Computed values

[r2SCAN] ScAgSn [P63mc], (10-10) surface, 7.9 Å film: WF = 4.4 eV
[HSE06] BaSrRhGe [R3m], (11-20) surface, 4.3 Å film: WF = 2.5 eV
[PBEsol] Hf4AlP [I422], (100) surface, 13.1 Å film: WF = 3.3 eV
[r²SCAN+SOC] BaAuIn2Ge [I4mm], (100) surface, 7.0 Å film: WF = 3.7 eV
[HSE06] MgHf2C(11-20) surface [R-3m], slab thickness = 4.9 Å: WF = 3.3 eV
[HISS] AgZnGa [I4mm], (110) surface, 12.2 Å film: WF = 4.3 eV
[LDA] TiCoNi2Si2 [P21/m], (001) surface, 13.9 Å film: WF = 4.7 eV
[HSE06] LaYGa2Al2(11-20) surface [P-3m1], slab thickness = 4.3 Å: WF = 3.5 eV